DFT results

Compound; Method; Remark; Common logarithm of an upper bound to k in s⁻¹ at 300 °C, N2 bath gas at 100 Pa
gas-phase reaction Ti(N(CH3)2)2Cl2 → Ti(N(CH3)2)Cl2 + N(CH3)2; a collision-limit estimate on PBE0-D3(BJ) with Lindemann falloff; not checked against measurements; -7.5